Simulation summary

Si0.5Ge0.5(100)-2×1 with one H saturating the dangling bond of each dimer atom, etch step (*Ge)(*GeH)(*Si)Si(OH) + H2O(g) → (*Ge)(*GeH)Si(OH)2 + *SiH (H2O breaking the Si-Si back bond), silicon atom with starting bonds of 1.66 Å to oxygen, 2.36 Å to silicon and 2.40 and 2.47 Å to germanium, losing the 2.36 Å bond, 1.22 nm² simulation cell by RPBE//r²SCAN+rVV10 (remark: not checked against measurements; one random arrangement of the alloy) → initial-state adsorption energy Ead (negative for binding) -0.16 eV, relative energy of the product (separated reactants = 0) 0.02 eV, relative energy of the product at the best site found (separated reactants as zero) -0.03 eV
reaction CHNH2* → NH2* + CH* on Si-terminated PtSi(011) (axes b < a < c) by RPBE//rev-vdW-DF2 → activation energy from the adsorbed reactant 1.32 eV
a Si dangling bond (backed by three O) near the interface of SiO2 on Si(001) (model 2), 2.6 Å into the amorphous SiO2 from interface 1, total charge 0, reaction: Si• + H2 → Si-H + H by r²SCAN+rVV10 (remark: one path at one site in one model; the same calculation in HSE06 missed its lab check) → apparent reaction barrier measured from the isolated neutral dangling bond and gaseous H2 0.57 eV, reaction energy for infinitely separated reactants and products 0.39 eV
gas-phase dissociation MgCl(OEt)⁻ → MgCl⁻ + OEt by ωB97M-V//ωB97X-D3(BJ) (remark: not checked against measurements; a structure keeps a stray imaginary mode) → ΔE_diss(0 K) 3.00 eV
TiSi2 (Fddd), S trapped at a vacancy of Si, S coordinated by 5 Ti and 7 Si, vacancy formation energy included, S from H2S releasing H2, removed Si referenced to elemental Si by PBEsol on rescaled r²SCAN geometries (remark: not checked against measurements) → energy of solution ΔE_sol (ZPE not included) -0.08 eV, zero-point-corrected dissolution energy (zero-point term from r²SCAN) -0.17 eV
Mo (Im-3m), Os on Mo's site at the top of the slip by 1/2[1-11] on (110) by PBEsol on r²SCAN geometries (remark: not checked against measurements) → segregation energy at the site closest to the fault plane (negative = bound) -0.444 eV
Ge–H bond oxidation in Ge(GeH3)2F-H (germanium cluster model) by aqueous H2O2, multistep oxidation in 1 M etchant with 3 extra explicit solvent waters by ωB97M-V/SMD//B3LYP-D4 (remark: this method missed its lab check; probably too high, as this functional overestimates saddles with a long O-O bond; ωB97M-V's barriers for Ge and SiGe are far above those from measured etch rates) → electronic part (gas phase) of the Gibbs activation barrier at 25 °C 77.6 kJ mol⁻¹, continuum solvation contribution to the Gibbs energy of activation at 25 °C 13.6 kJ mol⁻¹, ZPE correction to the activation free energy at 25 °C -0.2 kJ mol⁻¹, thermal enthalpy term in the activation free energy at 25 °C 0.5 kJ mol⁻¹, entropic component of the activation free energy (−TΔS, 25 °C) 53.1 kJ mol⁻¹
bare (111) face of copper, reaction MoF6 → MoF5* + F*, 0.88 nm² of surface per supercell by r²SCAN+rVV10 → transition-state Bader charge of the reacting Cu atom 0.23 e, transition-state Bader charge of the reacting Mo atom 2.34 e, transition-state Bader charge of the reacting F atom -0.71 e
gas-phase dissociative ionization e⁻ + Mg(OH)(OMe) → Mg(OMe) + OH⁺ + 2 e⁻ by ωB97M-V//ωB97X-D3(BJ) (remark: not checked against measurements) → 0 K thermochemical threshold energy 17.66 eV
amorphous SiO2 surface with 1.4 free OH/nm², etch step (*O)3SiF + H2O(g) → (*O)2SiF(OH) + *OH (H2O breaking the Si-O back bond), at the silicon atom that originally has one 1.58 Å Si-F bond and 1.62, 1.64 and 1.66 Å Si-O bonds, losing the 1.66 Å bond, 1.45 nm² per cell by transition-state theory on rev-vdW-DF2//r²SCAN+rVV10 (remark: r2SCAN+rVV10 missed its lab check on barriers; a higher saddle may lie on the way; one patch of a glass that a learned potential made; one site of one small amorphous model; the surface is metastable, as it has a lower form) → log10 reaction rate (s⁻¹ per free site, from gas, 1 Torr, 250 °C) 1.3, log10 reaction rate (s⁻¹ per free site, from gas, 1 Torr, 600 °C) 1.6, log10 k (k in s⁻¹, reaction from the adsorbed state, 25 °C) 0.7, log10 k (k in s⁻¹, reaction from the adsorbed state, 250 °C) 5.5, log10 k (k in s⁻¹, reaction from the adsorbed state, 600 °C) 7.9
Al(C2H5)Cl2* on Al-terminated θ-CuAl2(001) by RPBE//rev-vdW-DF2 (remark: the same calculation in rev-vdW-DF2 missed its lab check) → ΔE_ads (negative for stable adsorption) -0.84 eV, formation energy w.r.t. Al(s) + CH4(g) + HCl(g) + H2(g) -1.34 eV
first transition structure for hydrolytic scission of the Si-O bond of Si(OH)2F-OSiH3, a molecular model of SiO2, in water, 3 further explicit waters, in pure water, associative path; at this point: Si-O forms by B3LYP-D4/C-PCM → r(Si–O_leaving) 1.638 Å, magnitude of the unstable-mode frequency 123 cm-1, r(Si–O, forming) 2.236 Å, forming bond–leaving group bond angle 81 °